Formula & Space group & Theory & Result \\
\hline
GaAl2P3 & Cmcm & GGA-PBE & density 2.966 g/cm3; average distance from each atom to its closest neighbor 2.351 Å; lattice constant a 4.093 Å; b lattice parameter 21.09 Å; unit-cell parameter c 5.618 Å; mean first-shell distance ⟨R⟩ for the P site 2.436 Å \\
Ca2YInSe5 & Cmc21 & GGA-PBEsol & density 4.997 g/cm3; average distance from each atom to its closest neighbor 2.747 Å; lattice constant a 4.054 Å; b lattice parameter 17.58 Å; unit-cell parameter c 12.66 Å; mean distance between the calcium site and the 8 closest atoms 3.145 Å \\
PdSnSe & P213 & GGA-PBE & density 7.781 g/cm3; average distance from each atom to its closest neighbor 2.635 Å; lattice constant a 6.379 Å; mean distance between the palladium site and the 6 closest atoms 2.649 Å \\
Sc4AsN3 & No. 8 & r²SCAN & density 3.592 g/cm3; average distance from each atom to its closest neighbor 2.168 Å; lattice constant a 12.13 Å; b lattice parameter 3.855 Å; unit-cell parameter c 7.362 Å; cell angle beta (conventional cell) 127.2 degrees \\